Q: What does GAM give for Ni₂PtPdCo₂Fe₆ (space group Cm, No. 8) (remark: doubtful: it includes the strain energy of another functional's geometry)?
A: The mixing enthalpy with respect to Amm2 Fe₃CoPtNi and Amm2 Fe₃CoPdNi is -2.568 meV/atom.